DFT results

[PBEsol+DMFT] Zr2PtPdAl2 (Amm2): largest local d moment surviving at long times in the paramagnet = 0.016 Bohr magnetons, max. d-shell μ_inst = 0.774 Bohr magnetons, quasiparticle mass enhancement factor m*/m_b = 1.003
[PBEsol+DMFT] tetragonal Fe₂CaSiP (I4mm, no. 107): largest local d moment surviving at long times in the paramagnet = 0.316 Bohr magnetons, max. d-shell μ_inst = 1.677 Bohr magnetons, quasiparticle mass enhancement factor m*/m_b = 1.415
[PBEsol+DMFT] PtNi2Te3Se2S (P1): largest local d moment surviving at long times in the paramagnet = 0.086 Bohr magnetons, max. d-shell μ_inst = 1.048 Bohr magnetons, quasiparticle mass enhancement factor m*/m_b = 1.129
[PBEsol+DMFT] tetragonal V₂TiN(100) slab (P4/nmm, no. 129), thickness t = 7.5 Å: largest local d moment surviving at long times in the paramagnet = 0.868 Bohr magnetons, max. d-shell μ_inst = 2.125 Bohr magnetons, quasiparticle mass enhancement factor m*/m_b = 1.502
[PBEsol+DMFT] α-VSr₂O₄ (I4/mmm, no. 139), Ga dopant on a vanadium site, substituted fraction x = 1/5: largest local d moment surviving at long times in the paramagnet = 0.574 Bohr magnetons, max. d-shell μ_inst = 1.519 Bohr magnetons
[PBEsol+DMFT] cubic Fe₁₁Si₅ (Pm3̄m, no. 221), Sb dopant on a Si site (site 2 of 3), substituted fraction x = 1/10: largest local d moment surviving at long times in the paramagnet = 2.371 Bohr magnetons, max. d-shell μ_inst = 2.622 Bohr magnetons
[PBEsol+DMFT] hexagonal Al₆MnSi₂(101̄0) slab (P6̄2m, no. 189), thickness t = 5.9 Å: largest local d moment surviving at long times in the paramagnet = 1.135 Bohr magnetons, max. d-shell μ_inst = 2.084 Bohr magnetons
[PBEsol+DMFT] orthorhombic MoTa₇ (Cmmm, no. 65): largest local d moment surviving at long times in the paramagnet = 0.082 Bohr magnetons, max. d-shell μ_inst = 1.724 Bohr magnetons
[PBEsol+DMFT] wolframite-type VInO₄, Se dopant on an In site, substituted fraction x = 1/8: largest local d moment surviving at long times in the paramagnet = 0.973 Bohr magnetons, max. d-shell μ_inst = 1.606 Bohr magnetons
[PBEsol+DMFT] rhombohedral MnB₂TiO₆ (R3̄, no. 148): largest local d moment surviving at long times in the paramagnet = 4.856 Bohr magnetons, max. d-shell μ_inst = 4.871 Bohr magnetons
[PBEsol+DMFT] monoclinic NiIrO₄(001) slab (P2/c, no. 13), thickness t = 5.0 Å: largest local d moment surviving at long times in the paramagnet = 1.207 Bohr magnetons, max. d-shell μ_inst = 1.637 Bohr magnetons, quasiparticle mass enhancement factor m*/m_b = 5.331
[PBEsol+DMFT] hexagonal VMoNb₂S₈ (P6̄m2, no. 187), Sb dopant on a S site (site 1 of 4), Sb doping level: 12.5%: largest local d moment surviving at long times in the paramagnet = 0.541 Bohr magnetons, max. d-shell μ_inst = 1.831 Bohr magnetons
[PBEsol+DMFT] cubic InMn₄Zr (F4̄3m, no. 216): largest local d moment surviving at long times in the paramagnet = 3.045 Bohr magnetons, max. d-shell μ_inst = 3.359 Bohr magnetons
[PBEsol+DMFT] tetragonal AuVZr₂N (P4/mmm, no. 123), Cr dopant on a vanadium site, Cr doping level: 12.5%: largest local d moment surviving at long times in the paramagnet = 2.845 Bohr magnetons, max. d-shell μ_inst = 3.266 Bohr magnetons
[PBEsol+DMFT] orthorhombic MnInF₃(100) slab (Ama2, no. 40), thickness t = 6.1 Å (remark: not the ground state): largest local d moment surviving at long times in the paramagnet = 4.903 Bohr magnetons, max. d-shell μ_inst = 4.913 Bohr magnetons
[PBEsol+DMFT] hexagonal AlTiLa₃S₇ (P6₃, no. 173): largest local d moment surviving at long times in the paramagnet = 1.393 Bohr magnetons, max. d-shell μ_inst = 1.875 Bohr magnetons
[PBEsol+DMFT] tetragonal GaNiY₂ (P4/mmm, no. 123): largest local d moment surviving at long times in the paramagnet = 0.120 Bohr magnetons, max. d-shell μ_inst = 1.028 Bohr magnetons, quasiparticle mass enhancement factor m*/m_b = 1.157
[PBEsol+DMFT] tetragonal AlFe₂Cr (P4/mmm, no. 123): largest local d moment surviving at long times in the paramagnet = 0.597 Bohr magnetons, max. d-shell μ_inst = 2.072 Bohr magnetons
[PBEsol+DMFT] orthorhombic IrZn₇Cr (Imm2, no. 44): largest local d moment surviving at long times in the paramagnet = 3.277 Bohr magnetons, max. d-shell μ_inst = 3.530 Bohr magnetons
[PBEsol+DMFT] cubic Ga₂Ti₆O (Fm3̄m, no. 225): largest local d moment surviving at long times in the paramagnet = 0.145 Bohr magnetons, max. d-shell μ_inst = 1.643 Bohr magnetons
[PBEsol+DMFT] naquite (FeSi): largest local d moment surviving at long times in the paramagnet = 0.275 Bohr magnetons, max. d-shell μ_inst = 1.603 Bohr magnetons
[PBEsol+DMFT] wurtzite GaN (P6₃mc, no. 186), Co dopant on a Ga site, substituted fraction x = 1/18: largest local d moment surviving at long times in the paramagnet = 3.614 Bohr magnetons, max. d-shell μ_inst = 3.663 Bohr magnetons
[PBEsol+DMFT] tetragonal Ga₂Co₃Fe (P4/mmm, no. 123): largest local d moment surviving at long times in the paramagnet = 2.525 Bohr magnetons, max. d-shell μ_inst = 2.748 Bohr magnetons
[PBEsol+DMFT] Cu3Nb2O8 (P-1), Be substituting for Cu (site 1 of 2), 1 in 6 (remark: not the ground state): largest local d moment surviving at long times in the paramagnet = 0.920 Bohr magnetons, max. d-shell μ_inst = 0.976 Bohr magnetons